DFT results

MACE-MPA-0+D3(BJ) (machine-learned potential) gives the (100) surface of InAl4PSb4 [I-4] (19.2 Å film) a surface energy γ of 0.94 J/m².
DFT-PBEsol gives a (110)-oriented B2CS surface [I-42d] (10.2 Å thick film) a computed Eg (direct) of 1.029 eV.
DFT-HSE06 predicts that a Ga-on-Al substitution (Ga_Al) in Al2LaZn2 [I4/mmm] (1 of 10 replaced) (remark: doubtful: it includes the strain energy of another functional's geometry) has an energy of substitution of -0.10 eV.
SCAN+rVV10 predicts that La substituting for Sc (next to 10 Cu and 8 Ni) in Sc2Ni5Cu5 [Pmmm] (1 in 4) has a D(E) averaged from about 0.4 eV below to about 0.4 eV above EF of 0.655 states/eV per atom.
DFT-PBEsol predicts that the neutral Cd self-interstitial (Cd_i) in CdHg2SeTe2 [Cm] (supercell size: 36 atoms, reference: pure elements) (remark: doubtful) has a defect formation energy of 1.16 eV.
DFT-PBEsol gives BaSrIrGa [Cm] a bulk modulus K of 24 GPa.
SG4 gives Zr substituting for Hf (14-fold site) in Hf4NiGe4 [C2/m] (1 in 12) (remark: doubtful: it includes the strain energy of another functional's geometry) an energy of substitution of -0.27 eV.
HSE12+SOC gives a free-standing 2D crystal of Pt3S4Se4Sn [Cm] (1L) a computed Eg (direct) of 2.158 eV.
DFT-PBEsol gives ordered Hf0.5Zr0.5N [P-6m2] a D(E) averaged from about 0.4 eV below to about 0.4 eV above EF of 0.249 states/eV per atom.
DFT-r2SCAN predicts that a vanadium-on-Co substitution in C15 Co2Ta [Fd-3m] (1 of 16 replaced) has a D(E) averaged from about 0.4 eV below to about 0.4 eV above EF of 1.035 states/eV per atom, a spin polarization around the Fermi energy of 0.06 %, a total spin magnetic moment of the cell of 23.01 μB and a maximum site-projected spin moment of 1.523 μB.
mTASK gives a P-on-O substitution (P_O) in Br2OSr2 [Ibam] (1 of 6 replaced) (remark: doubtful: differences from other cells or methods may come from unequal k-meshes, smearings or other settings) a maximum site-projected spin moment of 0.355 μB.
DFT-PBEsol gives AlBiN2Sc4 [Amm2] a computed bandgap of 0.00 eV.
r²SCAN+SOC gives Pt2SrZn4 [P4_2/mnm] a D(E) averaged from about 0.4 eV below to about 0.4 eV above EF of 0.276 states/eV per atom.
ωB97X predicts that a Pd-on-Si substitution (Pd_Si) in chalcopyrite As2MgSi [I-42d] (1 of 16 replaced) has a total spin magnetic moment of the cell of 2 μB and a maximum site-projected spin moment of 0.398 μB.
DFT-HSE06 gives Mn substituting for Cu in Sr2Cu2SSeF2 [P4mm] (1 in 8) (remark: doubtful: it includes the strain energy of another functional's geometry) an energy of substitution of 0.93 eV.
DFT-r2SCAN gives a Cu-on-Zn substitution (Cu_Zn) in LiNbO3-type GeO3Zn (1 of 8 replaced) a computed largest energy gap near the Fermi level of 1.091 eV and a computed gap between the highest occupied and lowest unoccupied levels of 0.000 eV.